harmonic transition-state theory on rev-vdW-DF2 predicts that the reaction SiH3CH3* → CH3* + SiH3* on Si-terminated tetragonal MoSi2(112) precovered with 4.0 N(CH3)2 per nm² (1.24 nm² cell) (remark: this method missed its lab check on clean surfaces' barriers; an adsorbed state may be short-lived; the barrier may be too low, as DFT didn't follow the whole path) has a log10 of the backward rate constant in s⁻¹ (300 °C, per site at unit coverages) of -3.2.
harmonic transition-state theory on r²SCAN+rVV10//rev-vdW-DF2 predicts that the reaction cyclo[CH(SiH3)CHCHCHCH]* → (Cp)* + SiH3* on Ni/Si-terminated NiSi(010) (axes b < a < c) (remark: the same calculation in rev-vdW-DF2 missed its lab check on barriers; a pose with a barely broken bond is lower) has a log10 of the backward rate constant in s⁻¹ (300 °C, per site at unit coverages) of 0.4.
harmonic transition-state theory on rev-vdW-DF2 gives the reaction Rh(cod)(Cp)* → Rh(cyclo[CCHCHCHCH])(cod)* + H* on Rh(111) (cod: 1,5-cyclooctadiene) (remark: this method missed its lab check on barriers; an adsorbate's ring lies on the surface, and has nearly left its metal) a log10 of the backward rate constant in s⁻¹ (300 °C, per site at unit coverages) of -8.1.
harmonic transition-state theory on rev-vdW-DF2 gives the reaction AlH2(CH3)* → AlH2* + CH3* on Al/Ru-terminated RuAl(110) (remark: this method missed its lab check on barriers; the barrier may be far too high, as the path may not begin at the reactant's lowest pose; no saddle, as the path falls straight to the products) a log10 of the backward rate constant in s⁻¹ (300 °C, per site at unit coverages) of 9.1 and a log10 of the reaction probability per collision from the gas (300 °C) of 0.0.